At the DFT (PBEsol) level, Al substituting for In (site 1 of 3) in Pt3In2 (P63/mmc) (1 in 16) shows a substitution energy E_sub of -0.82 eV.

At the DFT (PBEsol) level, Au-site As in α-TiAu (1 out of 16) shows a substitution energy E_sub of 0.07 eV.

According to DFT-LDA, Al substituting for Zn in Ni3ZnC (Pm-3m) (1 in 8) (remark: doubtful: it includes the strain energy of another functional's geometry) has a substitution energy E_sub of -0.90 eV.

At the HSE06 hybrid DFT level, In-site Ge in rhombohedral La3InO (R-3m) (1 out of 7) shows a substitution energy E_sub of 0.23 eV.

At the PET-OMat-S (machine-learned potential) level, Ta-site Ni in trigonal TaSi2 (P3212) (1 out of 9) shows a substitution energy E_sub of 2.45 eV.

According to PET-OMat-S (machine-learned potential), V substituting for Cr in Sc2CrH6 (Fm-3m) (1 in 4) has a substitution energy E_sub of 0.59 eV.

According to DFT (PBEsol), Zr-site Sc (site 1 of 2) in rhombohedral Hf3Zr4TaN8 (R-3m) (1 out of 8) has a substitution energy E_sub of -0.68 eV.

According to HSE06 hybrid DFT, N-site Cl in hexagonal TaN (P-62m) (1 out of 18) (remark: doubtful: it includes the strain energy of another functional's geometry) has a substitution energy E_sub of 6.95 eV.

At the WC level, Sr-site La in orthorhombic Sr2Au4Ge3Sb (C222) (1 out of 6) (remark: doubtful: it includes the strain energy of another functional's geometry) shows a substitution energy E_sub of -0.31 eV.

According to r2SCAN meta-GGA, O-site N (next to 2 Si) in cubic V2Si2O7 (Fd-3m) (1 out of 28) has a substitution energy E_sub of 3.65 eV.

At the r2SCAN meta-GGA level, Ni substituting for Pt in Ca2PtAu (Amm2) (1 in 6) shows a substitution energy E_sub of 1.95 eV.

According to DFT (PBEsol), Al substituting for Fe (next to 8 Fe) in Fe9PtNi2 (P4/mmm) (1 in 18) has a substitution energy E_sub of -1.02 eV.